Computed values

According to HSE06, monoclinic GaInLi2Mg2O6 (C2, No. 5) has a highest zone-centre vibration of the computed cell of 625.9 cm⁻¹ and an energy of mixing from LiMgInO3 and LiMgGaO3 in the Imm2 structure of 9.804 meV/atom.

According to SevenNet-0 (machine-learned potential), Ba5PbSr2Ta4O18 (P-6) has a highest zone-centre vibration of the computed cell of 783.1 cm⁻¹.

According to PBEsol, KBr (Cmcm) has a highest zone-centre vibration of the computed cell of 134.0 cm⁻¹.

According to SevenNet-l3i5 (machine-learned potential), BaSrLa2F10 (C2) has a highest zone-centre vibration of the computed cell of 405.7 cm⁻¹.

According to vdW-DF3-opt2, orthorhombic lanthanum(III) bromide (Cmcm, No. 63) has a highest zone-centre vibration of the computed cell of 161.7 cm⁻¹.

At the r2SCAN level, monoclinic La3NOSSe (Cm, No. 8) shows a highest zone-centre vibration of the computed cell of 531.8 cm⁻¹ and an energy of mixing from La3NOS2 and La3NOSe2 in the C2/m structure of 4.788 meV/atom.

At the r2SCAN level, NbVF6 (I4/mmm) (+4.5% biaxial strain in the (001) plane) shows a highest zone-centre vibration of the computed cell of 576.0 cm⁻¹, a largest spin moment on one atom of 2.322 μB, an energy relative to the unstrained cell of 44.48 meV/atom and a mean in-plane stress, positive in tension of 8.479 GPa.

According to r2SCAN, monoclinic CaCd4Se6Sr (C2, No. 5) has a highest zone-centre vibration of the computed cell of 206.3 cm⁻¹.

According to r2SCAN, orthorhombic ORb (Cmce, No. 64) has a highest zone-centre vibration of the computed cell of 830.6 cm⁻¹.

At the r²SCAN+D3(BJ) level, tetragonal yttrium vanadate (I4_1/amd, No. 141) shows a highest zone-centre vibration of the computed cell of 921.0 cm⁻¹.

According to r2SCAN, orthorhombic Ag2In3Sn (Fmm2, No. 42) (remark: doubtful: the k-mesh, or the interpolation on it, may be too coarse) has a highest zone-centre vibration of the computed cell of 167.6 cm⁻¹.

At the PET-OMat-S (machine-learned potential) level, orthorhombic CdPbSe2SnTe (Imm2, No. 44) shows a highest zone-centre vibration of the computed cell of 136.1 cm⁻¹.

According to PBEsol, monoclinic AlF4GaIn2O4 (Cm, No. 8) has a highest zone-centre vibration of the computed cell of 739.9 cm⁻¹.

At the MACE-MPA-0 (machine-learned potential) level, Sc2NiZn (P4/mmm) shows a highest zone-centre vibration of the computed cell of 200.8 cm⁻¹.

At the PET-OMat-S (machine-learned potential) level, orthorhombic Mo2V3 (Fmmm, No. 69) shows a highest zone-centre vibration of the computed cell of 279.9 cm⁻¹.

At the r2SCAN level, orthorhombic Au2Rb2SSe (Amm2, No. 38) shows a highest zone-centre vibration of the computed cell of 321.8 cm⁻¹ and an energy of mixing from RbAuS and RbAuSe in the Cmcm structure of 2.087 meV/atom.

At the HISS level, tetragonal BaNNbO2 (P4mm, No. 99) shows a highest zone-centre vibration of the computed cell of 996.9 cm⁻¹.

According to SevenNet-0 (machine-learned potential), monoclinic Ga4Hf5Mo2Ti (Cm, No. 8) has a highest zone-centre vibration of the computed cell of 168.8 cm⁻¹ and an energy of mixing from Ti3MoGa2 and Hf3MoGa2 in the Cmmm structure of 13.87 meV/atom.

According to PBEsol, rhombohedral Br3CaLi (R3c, No. 161) has a highest zone-centre vibration of the computed cell of 268.0 cm⁻¹.

At the PBEsol level, orthorhombic At2Cs2KNaO (Immm, No. 71) shows a highest zone-centre vibration of the computed cell of 268.5 cm⁻¹, a shear modulus (Hill average) of 4.20 GPa, a Young's modulus (Hill average) of 11.38 GPa, a Poisson's ratio (Hill average) of 0.355, a longitudinal speed of sound in a polycrystal of 1.990 km/s and a transverse speed of sound in a polycrystal of 0.945 km/s.

According to GFN1-xTB (tight binding), In6P4SbAs (Cm) has a highest zone-centre vibration of the computed cell of 341.8 cm⁻¹.

According to MACE-MPA-0 (machine-learned potential), monoclinic lithium triniobate (C2/c, No. 15) has a highest zone-centre vibration of the computed cell of 837.9 cm⁻¹.

According to SevenNet-l3i5 (machine-learned potential), orthorhombic Cs2Pt3Se4 (Fmmm, No. 69) has a highest zone-centre vibration of the computed cell of 261.5 cm⁻¹.

At the HSE06 level, orthorhombic Cd3STe3Zn (Pmm2, No. 25) shows a highest zone-centre vibration of the computed cell of 255.5 cm⁻¹ and an energy of mixing from Cd3ZnS4 and Cd3ZnTe4 in the Pmm2 structure of 37.57 meV/atom.

According to r2SCAN, rhombohedral Au3H3La3P2Sb (R3, No. 146) has a highest zone-centre vibration of the computed cell of 1217 cm⁻¹.

According to HSE06, monoclinic MgO2V (C2/m, No. 12) (-1% [100] uniaxial strain) has a highest zone-centre vibration of the computed cell of 581.7 cm⁻¹, a largest spin moment on one atom of 2.336 μB, an energy relative to the unstrained cell of 0.809 meV/atom and a uniaxial stress, positive in tension of -2.692 GPa.

According to r2SCAN, tetragonal Cr3N4RuTa4 (I4mm, No. 107) has a highest zone-centre vibration of the computed cell of 615.1 cm⁻¹ and an energy of mixing from TaCrN and TaRuN in the P4/nmm structure of 9.034 meV/atom.

According to PBEsol, B2 CuSc has a highest zone-centre vibration of the computed cell of 230.9 cm⁻¹, a Poisson's ratio (Hill average) of 0.308, a longitudinal speed of sound in a polycrystal of 5.352 km/s, a transverse speed of sound in a polycrystal of 2.817 km/s and an elastic Debye temperature of 367.7 K.

At the r2SCAN level, tetragonal Cs2F5Fe (P4/mmm, No. 123) shows a highest zone-centre vibration of the computed cell of 522.7 cm⁻¹ and a largest spin moment on one atom of 4.122 μB.

At the EAM (force field) level, CuAl2-type Ta2Ni (I4/mcm) shows a highest zone-centre vibration of the computed cell of 301.0 cm⁻¹.

According to r²SCAN+D3(BJ), triclinic Br4Cu2I2Te (P-1, No. 2) has a highest zone-centre vibration of the computed cell of 201.7 cm⁻¹ and an energy of mixing from Cu2TeBr6 and Cu2TeI6 in the R-3 structure of 4.218 meV/atom.

At the PBEsol level, orthorhombic Ni2ScZn (Immm, No. 71) shows a highest zone-centre vibration of the computed cell of 269.2 cm⁻¹.